First-principles data

Calculations on Sc4BiSb3Te4 [I4mm] with HISS yield a density of states within about 0.4 eV of the Fermi energy of 0.344 states/eV per atom.
Calculations on SrAuIn [P-1] with HISS yield a density of states within about 0.4 eV of the Fermi energy of 0.425 states/eV per atom.
Calculations on GaB2N2As [P3m1] with LAK yield a density of states within about 0.4 eV of the Fermi energy of 0.137 states/eV per atom.
With AM05, we obtain for Fe4Al3GaGe4 [I4mm] a density of states within about 0.4 eV of the Fermi energy of 0.654 states/eV per atom.